Computed values

rhombohedral Cs2Co2O5 in No. 166 by r2SCAN+rVV10 → E_f -1.34 eV/atom
hexagonal Yb7Au3 in No. 186 by PBE → E_f -0.59 eV/atom
cubic BaYMn2O6 in No. 225 by r2SCAN → E_f -2.66 eV/atom
cubic Hf2Fe in No. 227 by r2SCAN → E_f -0.05 eV/atom